- Cu2InGaSe3S (#8): DFT-r2SCAN highest zone-centre vibration of the computed cell 320.1 cm⁻¹, energy of mixing from Cu2InGaS4 and Cu2InGaSe4 in the I-42m structure 3.019 meV/atom
- TiNbC (#8): DFT-HSE06 (remark: doubtful: the cells may differ in a second way, such as a distortion that only some of them made, so their differences needn't come from the stated change) highest zone-centre vibration of the computed cell 675.8 cm⁻¹
- YBiV2O8 (#119): DFT-PBEsol highest zone-centre vibration of the computed cell 878.2 cm⁻¹, energy of mixing from YVO4 and BiVO4 in the I41/amd structure 5.321 meV/atom
- Ti3ReNi2 (#123): SevenNet-l3i5 (machine-learned potential) (remark: doubtful: it relaxed to a cell whose proportions differ from the given one's by over 8%) highest zone-centre vibration of the computed cell 236.8 cm⁻¹